DFT results

At the DFT (PBE) level, Ge1 Si1 (I-4m2) shows a N(E) within ~0.2 eV of E$_{F}$ of 0.372 states/eV per atom and a Fermi velocity averaged over the Fermi surface of 12.94 10⁵ m/s.